1. Zr2Ta [C2/m]: r²SCAN states at Fermi level with spin-orbit coupling 0.88 per eV per atom, cohesive energy with spin-orbit coupling 6.13 eV/atom
2. Rb₄BaGe₃O₉ [C2, #5]: r²SCAN volume 18.4 Å³ per atom
3. Hg3VSe2F6 [C2/m]: r2SCAN+U+rVV10 volume 17.2 Å³ per atom
4. La₂Ni₃OsSi₄ [P-4m2, #115]: r²SCAN field gradient Vzz (La) -2.49 ×10²¹ V/m², field gradient's asymmetry (La) 0.48, quadrupole coupling size (La) 12.4 MHz, highest NQR line (La) 2.60 MHz